PBEsol gives a neutral cesium vacancy in BiNa2Cs (space group R-3m) (32-atom cell, from the pure elements) a formation enthalpy of 1.36 eV. r2SCAN+D3(BJ) predicts that a neutral V vacancy (8-fold site) in V5P3 (space group P63/mcm) (32-atom cell, P-rich) has a formation enthalpy of -0.12 eV.